Computed values

Crystal & Symmetry & System & Method & Remark & Result \\
\hline
LuHCl & - & F substituting for H in a sheet, 1 in 8 & r2SCAN+rVV10 & doubtful & work function 3.2 eV \\
FeCo$_{2}$Ni$_{2}$ & R$\bar{3}$m, No. 166 & - & PBEsol+DMFT & - & largest lasting moment of a d shell in the paramagnet 1.776 μB; largest instantaneous moment of a d shell 2.363 μB \\
YFeF$_{6}$ & Fm$\bar{3}$m, No. 225 & - & PBEsol+DMFT & - & calculated band gap 6.5 eV \\
Ba3CaIr2O9 & P-3m1 & neutral O vacancy (next to 1 Ir), 30-atom cell & r2SCAN meta-GGA & - & largest shift of a host atom 0.267 Å \\
Y2NiF8 & C2/m & (110) surface, 11.0 Å film & PBEsol+U & - & largest spin moment on one atom 1.771 μB \\
CaBi(110) slab & P4/mmm, No. 123 & 13.1 Å film & BEEF-vdW & - & density of states within about 0.2 eV of the Fermi level 0.508 states/eV per atom \\
La$_{2}$Pd$_{3}$CuAl$_{4}$ & P$\bar{4}$m2, No. 115 & substitutional Ni impurity at the Pd site (NiPd) (4-fold site), 1 in 12 & DFT (PBEsol) & - & density of states within about 0.4 eV of the Fermi level 0.721 states/eV per atom \\
rutile magnesium fluoride(110) slab & P4$_{2}$/mnm, No. 136 & 9.8 Å film & r2SCAN+D4 & - & ionization potential 9.2 eV \\
GeBiSbTe4 & P21/m & - & rSCAN & doubtful: it includes the strain energy of another functional's geometry & formation energy -0.1 eV/atom \\
lanthanum cuprate (La$_{2}$CuO$_{4}$) & Cmce, No. 64 & substitutional Sr impurity at the La site (SrLa), 1 in 8 & DFT (PBEsol) & - & density of states within about 0.4 eV of the Fermi level 0.187 states/eV per atom \\
ZrMn$_{4}$In & F$\bar{4}$3m, No. 216 & substitutional Sc impurity at the Zr site (ScZr), 1 in 4 & r2SCAN meta-GGA & - & lattice constant a 7.480 Å; mean distance from the doped site to its 16 nearest neighbours 3.146 Å; change in volume per atom 0.377 % \\
Ge4SSe3 & P21 & Ga substituting for Ge (site 4 of 4), 1 in 16 & DFT-LDA & doubtful: it includes the strain energy of another functional's geometry & substitution energy 0.0 eV \\
Ag$_{2}$InSnTe$_{4}$ & I$\bar{4}$2m, No. 121 & substitutional Bi impurity at the Ag site (BiAg), 1 in 8 & DFT (PBEsol) & - & density of states within about 0.4 eV of the Fermi level 0.274 states/eV per atom \\
platinum digermanide (PtGe$_{2}$) & Fm$\bar{3}$m, No. 225 & - & optB88-vdW & - & bulk modulus 102 GPa \\
La$_{3}$Ga$_{6}$Si$_{5}$Ge & R3, No. 146 & - & r2SCAN+D3(BJ)+SOC & - & calculated band gap 0.0 eV \\
CoCu & R-3m & - & HISS & - & calculated band gap 0.0 eV \\